Q: What does rMS-RPBEl give for the (100) surface of Mo2RhNi [I4/mmm] (3.7 Å film)?
A: The density of states within about 0.2 eV of the Fermi level is 1.113 states/eV per atom.